Calculated properties

Calculations on ordered BaGe2Te1.5Se3.5 in R32 with G0W0@r2SCAN (with r2SCAN's spin-orbit coupling added) yield a theoretical direct QP gap (G₀W₀+SOC) of 1.52 eV and a theoretical difference between the direct and fundamental band gaps (G0W0+SOC) of 0.00 eV.
Calculations on BaSb2Zn2 in Pnma with HSE06+D3 yield a theoretical smallest direct gap of 0.33 eV, a ρ of 6.47 g/cc and an energy above the convex hull of competing phases of -54 meV atom⁻¹.
With r2SCAN+U, we obtain for Cu2O3Pd2 in I41/amd (temperature: 300) a maximum directional κL at 300 K from the r2SCAN+U phonon Boltzmann transport equation of 17.00 W/mK, a κl,avg (300 K, isotopically pure, BTE, r²SCAN+U) of 16.85 W/mK, a 4-phonon to total scattering rate ratio τ_4ph⁻¹/τ_tot⁻¹ for heat-carrying modes (phonon BTE, r2SCAN+U, 300 K) of 17.4 %, a Λ50 (r2SCAN+U phonon BTE, 300 K) of 50.7 nm, a κL along a at 300 K (BTE, r2SCAN+U) of 17.00 W/mK and a b-axis κL at 300 K from the phonon BTE with r2SCAN+U of 17.00 W/mK.
Calculations on BErO3(111) surface in P-1 with r²SCAN yield a surface energy σ of 1.07 J m⁻².